Compound & Symmetry & Method & Resistivity times mean free path along worst axis [×10⁻¹⁶ Ω m²] \\
\hline
tetragonal Mg$_{5}$NiAg$_{4}$ & P4/mmm & r²SCAN & 11.4 \\